First-principles data

[N12] tetragonal Ti-Pd compound TiPd2 (space group I4/mmm): formation energy = -0.58 eV per atom
[DFT-r2SCAN] monoclinic hafnium titanium selenide (HfTiSe4) (space group P2/m) (remark: doubtful: it includes the strain energy of another functional's geometry): formation energy = -1.41 eV per atom
[SevenNet-0 (machine-learned potential)] rhombohedral Mg-Ir-Cu compound Mg2IrCu3 (space group R-3m): formation energy = -0.25 eV per atom
[SG4] trigonal Zn4Hg2S3Te3 (space group P3m1): formation energy = -0.32 eV per atom
[MACE-MPA-0 (machine-learned potential)] tetragonal Pt-Au-Al compound PtAu2Al (space group I-4m2): formation energy = -0.35 eV per atom
[DFT-r2SCAN] tetragonal yttrium zinc antimonide (Y2ZnSb4) (space group P-4m2): formation energy = -0.79 eV per atom
[r2SCAN+SOC] hexagonal InTi4SiN2 (space group P-6m2): formation energy = -1.26 eV per atom
[DFT-PBEsol] Ca3SiO (space group Imma): formation energy = -1.54 eV per atom
[DFT-PBEsol] monoclinic potassium lithium cadmium oxide (KLiCdO2) (space group C2/m): formation energy = -1.37 eV per atom
[DFT-r2SCAN] InSnP (space group F-43m): formation energy = 0.43 eV per atom
[r2SCAN+D3(BJ)] rhombohedral CaSrNBr (space group R-3m) (remark: doubtful: it includes the strain energy of another functional's geometry): formation energy = -1.70 eV per atom
[MACE-MPA-0 (machine-learned potential)] tetragonal Mn-Al-In compound Mn4AlIn3 (space group I4/mmm): formation energy = 0.11 eV per atom
[DFT-r2SCAN] Ni3In2Ag (space group P6/mmm): formation energy = 0.05 eV per atom
[r2SCAN+SOC] monoclinic barium strontium zinc sulfide (Ba2SrZnS4) (space group P2/m): formation energy = -1.84 eV per atom
[WC] rhombohedral Ga4SiGe3O14 (space group R-3m) (remark: doubtful: it includes the strain energy of another functional's geometry): formation energy = -1.76 eV per atom
[DFT (LDA)] tetragonal yttrium copper telluride (YCu5Te) (space group P4/mmm): formation energy = 0.15 eV per atom